We ran DFT-r2SCAN on TlBC4N4 (I41/a) and found that its self-trapped hole level depth is 2.82 eV and its STH binding energy is 1.28 eV.
We ran DFT-r2SCAN on SrZnO2 (Pnma) and found that its self-trapped hole level depth is 0.65 eV and its STH binding energy is 0.21 eV.
We ran r2SCAN+rVV10 on smirnite (Bi₂O₂(TeO₃)) and found that its self-trapped hole level depth is 0.93 eV and its STH binding energy is 0.296 eV.
We ran r2SCAN+rVV10 on Na₃Ag₃W₂O₆F₆ (#148) and found that its self-trapped hole level depth is 1.44 eV and its STH binding energy is 0.69 eV.